Computed values

1. Fe<sub>3</sub>CoN<sub>4</sub> (#38): vdW-DF2 (remark: doubtful: it includes the strain energy of another functional's geometry) energy relative to the Pc order -0.162 meV/atom